Simulation summary

PBEsol run on Rb4HCl3 (P4/mmm) finished: hole eff. mass (directional harmonic avg.) = 1.838 m_e, VRH shear modulus G = 8.42 GPa, Young's modulus (Voigt–Reuss–Hill average) = 21.43 GPa, C11 = 26.42 GPa, C12 = 15.92 GPa
LDA run on GaAlAsSb (R3m) finished: hole eff. mass (directional harmonic avg.) = 0.121 m_e, VRH shear modulus G = 38.16 GPa, Young's modulus (Voigt–Reuss–Hill average) = 95.53 GPa, C11 = 122.4 GPa, C12 = 38.88 GPa, C13 = 31.33 GPa